[DFT (r2SCAN)] Mg2Pd8Zn [#123], Au_Mg defect, 12.5% Au-doped: lattice parameter a = 3.968 Å, c lattice constant = 10.87 Å, ⟨dNN⟩ (dopant site, 12-fold coordination) = 2.801 Å, volume change per atom = 0.192 %
[HSE12] BeZn2Te3(100) slab [#44], 4.2 Å thin film (remark: doubtful: it includes the strain energy of another functional's geometry): surface formation energy = 0.24 J m-2
[WC] LaNiAgSi2 [#129] (remark: doubtful: it includes the strain energy of another functional's geometry): formation energy per atom = -0.69 eV/atom
[WC] tetragonal SrHfO3 [#140], Y_Hf defect, 1-in-6 replacement: total spin magnetic moment of the cell = 1 μB